Co2NiIr2Al5 (#1), atomic ordering with Cm symmetry by HSE06 → calculated bandgap energy 0.00 eV
ordered Sn0.5Si0.5N (#187) by r2SCAN+D3(BJ) → DOS within ~0.2 eV of EF 0.479 states/eV per atom, average electron speed at the Fermi level 4.202 10⁵ m/s
Pt2NiGa (#123) by LDA → formation energy per atom -0.45 eV per atom
Rb4CuAgP2 (#8) by r²SCAN → mean atomic volume 30.3 Å3/atom